{"compound": "Ba₂LaSbO₆", "space_group": "#148", "method": "DFT (PBEsol)", "density [g/cm³]": 6.594, "mean distance to the nearest neighbour [Å]": 2.185, "lattice constant a [Å]": 6.115, "lattice constant c [Å]": 14.73, "mean distance from the La site to its 6 nearest neighbours [Å]": 2.346}
{"compound": "AgCdPO₄", "space_group": "#82", "method": "DFT (PBEsol)", "remark": "without LO-TO splitting", "top optical phonon [cm-1]": 981}